Within DFT (PBEsol), CrVTi₃N₅ (space group R3m) (-1% biaxial strain in the (0001) plane) is found to have a lattice strain perpendicular to the (0001) planes of 0.827 %.
Al₂Ga₆Se₅S₃ (space group P3m1) (+3% biaxial strain in the (0001) plane) was studied in HSE06+D3, where its lattice strain perpendicular to the (0001) planes equals -1.413 %.
Within r²SCAN+D3(BJ), MoVS₂Se₂ (space group R3m) (-1.6% biaxial strain in the (0001) plane) is found to have a lattice strain perpendicular to the (0001) planes of 0.820 %.
Pd₅Co (space group P6̄m2) (-0.8% biaxial strain in the (0001) plane) was studied in DFT (PBEsol), where its lattice strain perpendicular to the (0001) planes equals 0.700 %.
Sn₃Rh₂RuU₃ (space group P6̄) (+0.5% biaxial strain in the (0001) plane) was studied in DFT (PBEsol), where its lattice strain perpendicular to the (0001) planes equals -0.576 %.
Within rev-vdW-DF2, PbSiP₂ (space group P3m1) (-4.5% biaxial strain in the (0001) plane) is found to have a lattice strain perpendicular to the (0001) planes of 0.666 %.
Within r2SCAN meta-GGA, Al₃Ga₄P₃Sb₄ (space group R3m) (+1.6% biaxial strain in the (0001) plane) is found to have a lattice strain perpendicular to the (0001) planes of -0.722 %.
Within r2SCAN meta-GGA, AgOsTaO₆ (space group P312) (+1% biaxial strain in the (0001) plane) is found to have a lattice strain perpendicular to the (0001) planes of -1.090 %.